DFT results

| Compound | Space group | Case | Method | Remark | Calculated band gap [eV] | experiment |
|---|---|---|---|---|---|---|
| Zr6AlN | R-3 | - | mBEEF | - | 0.00 | - |
| triclinic Al1 C1 Cl4 Cu1 O1 | No. 2 | - | LC-ωPBE | - | 11.27 | - |
| ScCa2BiO6 | R3 | +2.25% shear strain between [0001] and [11-20] | QSGW | - | 5.18 | - |
| cubic Al2 Mo1 Ni1 | No. 225 | +3% (001) biaxial strain, out-of-plane dimension fixed | hybrid DFT (HSE06) | - | 0.00 | - |
| B2 PdAl | Pm-3m | - | rSCAN | - | 0.00 | - |
| hexagonal Cr1 Pt5 | No. 189 | - | DFT-PBEsol | not the ground state | 0.00 | - |
| trigonal ordered MgS0.5Te0.5 | No. 156 | uniaxial strain ∥ [0001]: -3%, transverse dimensions constant | hybrid DFT (HSE06) | - | 2.54 | - |
| AlB2N2P | I-4m2 | -1.5% uniaxial strain along [001] | DD-RSH-CAM | - | 2.26 | - |
| orthorhombic Li2 Sb1 Te1 | No. 38 | - | hybrid DFT (HSE06) | - | 0.00 | - |
| Nb4VCrC2N4 | Cm | -1.5% biaxial strain in the (100) plane | hybrid DFT (HSE06) | - | 0.00 | - |
| tetragonal O4 Si1 Ti1 | No. 82 | +2% biaxial strain parallel to (001) | PBEsol+U | - | 4.16 | - |
| Si7C | Pm | on the lattice of Ge7C | hybrid DFT (HSE06) | doubtful | 0.20 | - |
| monoclinic Ga2O3 | - | -1% biaxial strain parallel to (001) | TASK | - | 4.22 | unstrained Ga2O3 (β, C2/m): band gap 4.8 eV (298 K) |
| CdCN2 | R-3m | +4.5% shear strain between [0001] and [11-20] | N12 | - | 2.43 | - |
| tetragonal O4 Se1 Sr1 | No. 88 | -0.75% biaxial strain parallel to (001) | B1WC | - | 5.53 | - |
| tetragonal Ag1 Ba1 Ga6 | No. 123 | - | hybrid DFT (HSE06) | - | 0.00 | - |
| TiSn2 | Fddd | - | DFT (r2SCAN) | - | 0.00 | - |
| tetragonal F2 Mn2 O1 Sr2 Te2 | No. 139 | - | sX-LDA | - | 2.77 | - |
| tetragonal Ge2 Mg1 Pt1 Sr1 | No. 119 | - | optB88-vdW | - | 0.00 | - |
| hexagonal Al1 Ge1 Ti1 | No. 189 | fixed ScAlGe cell | DFT-PBEsol | - | 0.00 | - |
| orthorhombic Al2 As1 Ga2 Sb3 | No. 25 | - | TPSS | - | 0.32 | - |
| cubic C1 Li1 Sc1 | No. 216 | - | hybrid DFT (HSE06) | - | 1.73 | - |
| tetragonal Pd4 Sb4 Zr3 | No. 121 | - | DD-r2SCANH | - | 1.01 | - |
| rhombohedral Cu1 Lu1 O2 | No. 166 | +1% biaxial strain parallel to (10-10) | r2SCAN+D3(BJ)-ATM | - | 2.64 | - |
| PbYAgS2Se | Cmcm | on the lattice of BaYAgS2Se | hybrid DFT (HSE06) | - | 1.94 | - |
| monoclinic Ca2 Cu4 Se1 Te3 | No. 8 | external pressure of 6 GPa | DFT (r2SCAN) | - | 0.93 | - |
| K4IClBr2 | I-4 | +1.5% biaxial strain in the (001) plane | GW (G0W0 from r2SCAN) | - | 6.81 | - |
| Nb2WTiSi4 | Pmm2 | - | hybrid DFT (HSE06) | - | 0.00 | - |
| orthorhombic Fe1 Nb1 Ti1 | No. 74 | - | LAK | - | 0.00 | - |
| tetragonal K2 Se4 Tl1 V1 | No. 121 | uniaxial strain ∥ [001]: -2% | DFT-PBEsol | - | 1.08 | - |
| monoclinic Al4 Ga1 N3 Sb2 | No. 5 | - | DFT-PBEsol | - | 0.00 | - |
| cubic Al1 Ga1 Pd1 | No. 216 | - | DFT-PBEsol | - | 0.00 | - |